According to DFT (r2SCAN), TlFe2Te3 [No. 63] (AFM ↑↑↓↓) has a net magnetization of 0.00 μ_B/atom.